Calculated properties

Task: estimate the r²SCAN+rVV10 result for AuPd$_{4}$In (Cmmm).
Answer: density of states N(E) averaged over approximately E$_{F}$ ± 0.2 eV 0.378 states/eV per atom

Q: What does LDA give for RuAl$_{3}$ (P6$_{3}$/mmc) (-1% biaxial strain parallel to (11$\bar{2}$0))?
A: The density of states N(E) averaged over approximately E$_{F}$ ± 0.2 eV is 0.267 states/eV per atom.